Simulation summary

1. a C dangling bond (backed by three Si) with As in place of the C near the interface of SiO2 on the polar faces of 4H-SiC, 1.0 Å into the 4H-SiC from interface 2, the C face, (000-1), of 4H-SiC against SiO2: TASK (remark: one site in one model; shallow levels aren't counted) lowest-energy charge state throughout the 4H-SiC gap 0.00 e